monoclinic Cd2 Hg1 Mg1 S2 Se2 in Pm, monoclinic; HSE03 (remark: doubtful: it includes the strain energy of another functional's geometry); ΔH$_{mix}$ relative to CdMgSSe (P3m1) and CdHgSSe (P3m1) 0.691 meV per atom